Computed values

[rev-vdW-DF2] layer of surface-bound CN on a (110) slab of tetragonal MoSi2 terminated by both Mo and Si atoms, lateral cell area: 1.25 nm²: Φ(θ = 6.4 nm⁻²) = 7.38 eV, average QTAIM (Bader) charge per adsorbate at 6.4 nm⁻² = -0.83 e
[HSE06-D3(BJ)//r2SCAN+rVV10 with a CCSD(T) cluster correction] Si(111) with one H on each top Si atom, etch step (*Si)SiBr3 + Br(g) → *Si• + SiBr4(g) (Br• breaking the last Si-Si back bond), A = 1.15 nm² per surface cell (remark: not checked against measurements; without the halogen atom's spin-orbit coupling): E_ads before reaction (negative = bound) = -0.15 eV, ΔE (separated reactants → separated products) = -0.57 eV
[r2SCAN+rVV10//rev-vdW-DF2] *CHCCC → *CCCC + *H over Ru(10-15) (remark: the same calculation in rev-vdW-DF2 missed its lab check): activation barrier relative to the adsorbed reactant = 0.64 eV
[ωB97M-V//ωB97X-D3(BJ)] gas-phase dissociation BCl2(acac)⁻ → BCl2 + acac⁻, acac: acetylacetonato (remark: not checked against measurements): D(0 K) = 4.48 eV
[HSE06 on r2SCAN+rVV10 geometries] magnesium- and tantalum-codoped wurtzite AlN, with 16.7% and 8.33% of cation sites occupied, respectively, (0001) film, biaxial strain ε = +3%, one Al36Mg8Ta4N48 quasirandom cell, lowest-lying unconstrained +P to −P path found, 48 f.u. (remark: not checked against measurements): energy barrier for polarization reversal = 65.7 meV per formula unit
[r2SCAN-D4/SMD//B3LYP-D4] Si(OSiH3)2(NH2)-NHSiH3 + OH⁻ reaction in water (Si–N cleavage, silicon oxynitride cluster model), plus 3 explicit H2O, etchant conc. 1 M, proceeding associatively (remark: this method missed its lab check; probably overstates the barrier, as another protonated group would leave first; ωB97M-V's Si-N barriers are far below those from measured etch rates): ΔG‡ at 25 °C (maximum rise in G from the reactants or any prior on- or off-path minimum) = 49.2 kJ/mol, log₁₀(k_TST/s⁻¹) per bond (25 °C, [etchant] = 1 M) = 4.2
[DFT-HSE06] m-HfO2, Ti_i center, total spin moment of 0 μB in the +4 charge state and 1 μB in the +3 charge state (remark: such energies were too low in their lab check): vertical optical emission energy, conduction band to defect, charge +4 before capture = 2.24 eV, optical ionization energy (vertical) for electron detrapping from charge +3 = 4.92 eV
[rev-vdW-DF2] atomic N on Cu(111) (remark: this method missed its lab check): E_form using NH3 gas and H2 gas as references = 2.13 eV
[rev-vdW-DF2//r2SCAN+rVV10] Ir(111) with 3.9 F per nm² on its terrace, etch step *IrF + *F → IrF2(g) (the Ir is an adatom, and takes F from the terrace), 1.02 nm² cell (remark: not checked against measurements): reaction energy, final state the adsorbed product in its most stable form found = 0.45 eV
[DFT-r2SCAN] amorphous InGaZnO4, O atom (bonded to 2 Ga and 1 Zn; 3.57 Å from the defect) at interstitial H (charge -1; as a hydroxyl; nearest metals Ga at 2.4 Å, Ga at 2.6 Å, Zn at 2.9 Å, In at 2.9 Å and Zn at 3.0 Å) (remark: not checked against measurements; a learned potential made the glass; it may ionize in a larger cell; metals trap two of the electrons, and in HSE06 such forms are almost never as stable as charge +1; includes a lasting rearrangement of the glass; without the cell's charged background, about 0.2 eV higher per unit of positive charge; with the core hole its sign may differ): initial-state oxygen 1s core-electron binding energy minus its mean value in the film without defects = -0.10 eV, defect-induced initial-state shift in the O 1s binding energy of the same atom = -0.21 eV
[RPBE//PBE0-D3(BJ)] gas-phase reaction CH3N(CH3)CH2CH2NCH2 → HN(CH3)2 + CH2CHNCH2 (remark: not checked against measurements): reaction enthalpy Δ_rH at T = 298 K = 19.2 kJ/mol
[r2SCAN+rVV10//rev-vdW-DF2] VSi2 (P6222), (10-10) surface, outer planes as cut: V2/Si/Si2/V at depths of 0.0/0.7/1.3/2.0 Å (remark: not checked against measurements): WF = 3.89 eV; vs lab value: VSi2 (P6222): work function 3.2 eV (298 K)
[PBE0-D3(BJ)//ωB97X-D3(BJ)] dipolar dissociation (DD) channel e⁻ + MoO2I → I⁻ + [MoO2]⁺ + e⁻ (gas phase) (remark: not checked against measurements): thermochemical onset at 0 K = 8.92 eV
[transition-state theory on r2SCAN+rVV10] clean Co(0001), reaction Mo(C6H6)2 → Mo(C6H6)* + C6H6*, 10 Pa gas pressure, 0.84 nm² cell (remark: this method missed its lab check on sticking probabilities; a higher saddle may lie on the way; crowded by its periodic images; the adsorbed molecule has a nearly broken bond; the saddle covers only part of the step; with estimated vibrations): log10 of the forward prefactor in s⁻¹ at 250 °C, with the adsorbed state as the initial state = 12.8, log10 of the forward rate constant from the adsorbed state (s⁻¹) at 250 °C = 5.5
[RPBE//rev-vdW-DF2] Co(Me-amd)2 adsorbed on Co/Si-terminated CoSi(100) precovered with 6.4 Cl per nm², 1.56 nm² cell, Me-amd: N,N'-dimethylacetamidinate (remark: the same calculation in rev-vdW-DF2 missed its lab check on clean surfaces): surface binding energy of the adsorbate, E_b (negative if bound) = 1.70 eV
[DFT-r2SCAN] diffusion of N along the fcc Rh Σ5 (210)[001] symmetric tilt GB (remark: this method missed its lab check): E_a along [001], with any defect formation energy included = 0.68 eV, E_a along [1-20], with any defect formation energy included = 0.91 eV, activation energy in the easiest direction minus the bulk value = -0.56 eV, lowest grain-boundary diffusion activation energy relative to bulk, including the segregation energy = -1.74 eV
[DD-PBE0 on HSE06 geometries] C (Fd-3m), interstitial C next to interstitial C, charge +1, spin 1/2, about C2h symmetry, nucleus: C with 4 C at 1.41 to 1.60 Å, 1.98 Å from the atom with the most spin, mean of 2 alike: A_iso(¹³C) = 32.8 MHz, axial component b of the carbon-13 hyperfine tensor (A∥ = a + 2b) = 2.75 MHz, net spin within the atom's Voronoi cell = 0.021 electrons
[DFT-HSE06] single F-for-O substitution in an amorphous oxide with cation composition In:Ga:Zn = 4:2:3, original O-site coordination: 1 Zn + 3 In at 1.94, 2.12, 2.24 and 2.28 Å, respectively (remark: a learned potential made the glass; not checked against measurements; one site in one model): O vacancy filling energy relative to ½F2 (q = 0 empty, q = +1 filled, E_F at the CBM, negative if exothermic) = -4.48 eV, O vacancy filling energy relative to ½F2 (q = +2 empty, q = +1 filled, E_F at the CBM, negative if exothermic) = -4.51 eV
[LAK on r2SCAN geometries] amorphous phase of In-Ga-Zn-O with 1:3:2 cation stoichiometry, O atom (bonded to 2 Ga and 2 Zn at 1.91 to 2.17 Å), pristine, quenched model 3 (remark: such values missed their lab check; a learned potential made the glass; the sign means little, as η is near 1): ¹⁷O quadrupole coupling constant (C_Q) = -2.77 MHz
[DFT-r2SCAN] Ti42Si8N50 (amorphous), spin-unpolarized (remark: not checked against measurements; a learned potential made the glass; rough, from one cell): bulk modulus = 180 GPa
[LAK on r2SCAN geometries] amorphous In-Ga-Zn oxide (In:Ga:Zn = 5:1:6), O atom (bonded to 1 In, 1 Ga and 2 Zn; 3.79 Å from the defect) at interstitial H (charge +1; as a hydroxyl; nearest metals Zn at 2.6 Å, Ga at 2.7 Å, Zn at 2.8 Å, Zn at 2.8 Å and In at 2.9 Å) (remark: such values missed their lab check; a learned potential made the glass): ¹⁷O quadrupole coupling constant (C_Q) = -1.81 MHz
[r2SCAN ΔSCF on r2SCAN+rVV10 geometries] Si3N4(0001) (β phase, NH2: 6.0 nm⁻², NH: 6.0 nm⁻²), surface N atom (bonded to 2 H and 2 Si; donating 2 H bonds to N; 1.4 Å below the adsorbate-free surface's top heavy atom) beside the adsorbed product of the step N-WF5* + NH3 → N-WF4(NH2)* + HF (earlier: WF6 binds at N-H and loses F as HF), θ = 0.67 nm⁻² (remark: its lab check passed, but had no case like this; the product may have lower forms): N 1s core-electron binding energy (CEBE) from the adsorbate-free substrate's vacuum level on a scale anchored to one measured line = 403.10 eV, binding energy offset of the nitrogen 1s photoemission peak from the substrate's own peak = 2.68 eV, ΔBE_initial(N 1s) vs. substrate peak = 2.15 eV, relaxation contribution to the N 1s chemical shift with respect to the substrate peak = 0.53 eV
[transition-state theory on optB88-vdW//r2SCAN+rVV10] clean Mo(110), tricarbonyl(cycloheptatriene)molybdenum adsorbed on a full inhibitor layer of butylphosphonic acid (bound by BuPO3H2 → PC4H10O3* + ½ H2; 5.9 per nm²), 10 Pa gas pressure, 1.54 nm² cell (remark: not checked against measurements; with estimated vibrations): log10 of the fractional coverage of physisorbed or chemisorbed intact molecules in equilibrium with the gas at 250 °C, not counting reactions = -8.8
[LAK on r2SCAN geometries] amorphous In-Ga-Zn oxide (In:Ga:Zn = 1:1:4), O atom (bonded to 1 In and 3 Zn at 1.98 to 2.12 Å), defect-free, quenched sample 4 (remark: such values missed their lab check; a learned potential made the glass; the sign means little, as η is near 1): ¹⁷O quadrupole coupling constant (C_Q) = 1.58 MHz
[HSE06 on r2SCAN geometries] In-site-doped InAs (F-43m) with 5.6×10²⁰ Mg atoms per cm³ (3.12% of that sublattice), neutral dopants in a periodic supercell, lattice constants fixed at the undoped r2SCAN+rVV10 values, without SOC (remark: not checked against measurements): E_V − E_F = 0.187 eV, depth of E_F below the CB edge = 0.622 eV
[rev-vdW-DF2 on r2SCAN+rVV10 geometries] amorphous silicon nitride with 20 at.% incorporated H (SiN:H, simulated as Si44N62H26), one Ar atom, passing through the bottleneck of one cell (ring of 8 Si and 8 N), centred 1.36 Å from the nearest atom of the undeformed glass, tightest contact Ar to H at 2.22 Å (remark: not checked against measurements; the glass is a bond-switching model): permeation activation energy E_P (maximum along the most favorable pathway through the glass, measured from the free gas) = 2.71 eV, diffusion barrier (highest point on the lowest-barrier path through the glass, relative to the lowest-energy site) = 2.41 eV
[DFT-r2SCAN] amorphous In-Ga-Zn oxide (In:Ga:Zn = 1:2:1), In atom (bonded to 5 O; 3.61 Å from the defect) at an O vacancy (charge +2; the missing O was bonded to 2 Ga and 1 Zn; nearest metals Zn at 2.2 Å, Ga at 2.3 Å, Ga at 2.6 Å, Zn at 3.3 Å and Zn at 3.5 Å) (remark: not checked against measurements; a learned potential made the glass; without the cell's charged background, about 0.2 eV higher per unit of positive charge; with the core hole its sign may differ): initial-state indium 1s core-electron binding energy minus its mean value in the film without defects = 0.37 eV, defect-induced initial-state shift in the In 1s binding energy of the same atom = 0.41 eV
[r2SCAN ΔSCF on r2SCAN+rVV10 geometries] clean anatase TiO2(101) surface, Si atom (in C3H9Si; bonded to 3 C, and to O of the surface) of the adsorbed product of the step SiMe3(NMe2) → SiMe3* + NMe2*, θ = 0.86 nm⁻² (remark: its lab check passed, but had no case like this; the product may have lower forms): Si 2p3/2 core-electron binding energy (CEBE) from the adsorbate-free substrate's vacuum level on a scale anchored to one measured line = 106.31 eV
[r2SCAN with semicore states] amorphous Ga2O3 (a-Ga2O3), O atom (bonded to 3 Ga at 1.87 to 2.15 Å), pristine, quenched model 2 (remark: such values missed their lab check; a learned potential made the glass): ¹⁷O quadrupole coupling constant (C_Q) = 5.02 MHz
[harmonic transition-state theory on rev-vdW-DF2] TiSi(210) surface reaction SiBr3I* → SiBr3* + I* (Si-terminated slab, cell edges b < c < a) (remark: this method missed its lab check on barriers; it probably has a faster way to split; DFT didn't follow the whole path): 200 °C forward rate constant, log10(k/s⁻¹) = 11.5, 300 °C forward rate constant, log10(k/s⁻¹) = 11.7, 400 °C forward rate constant, log10(k/s⁻¹) = 11.9, lg(k_rev/s⁻¹) at 300 °C, site-normalised, unit coverages = -5.9, log10 of the reactive sticking coefficient at 300 °C = 0.0
[rev-vdW-DF2] solid Ni(C12H28NP2Te)2 (C12H28NP2Te has SMILES CC(C)P(N=P([Te-])(C(C)C)C(C)C)C(C)C), molecular crystal, space group P-1, Z = 1 in the primitive cell (remark: this method missed its lab check on differences between like compounds; probably too high, as the crystal has no thermal expansion or disorder): entropy change from crystal to vapour at 298 K and a pressure of 1 bar = 305 J/(mol K)
[HSE06 on r2SCAN geometries] amorphous phase of In-Ga-Zn-O with 1:3:6 cation stoichiometry, O atom (neighbours Ga at 1.84 Å (which has 3 O), Ga at 1.85 Å (4 O), Zn at 1.96 Å (4 O); 3.06 Å from the defect) at an O vacancy (charge +1; the missing O was bonded to 2 Ga and 2 Zn; nearest metals Ga at 1.9 Å, Zn at 2.4 Å, Zn at 2.4 Å, Ga at 2.7 Å and Ga at 3.5 Å) (remark: a learned potential made the glass; this form is never the stable one in HSE06): integrated s spin density within the atom's PAW sphere = 0.005 electrons, p-projected spin density integrated over the atomic PAW sphere = 0.067 electrons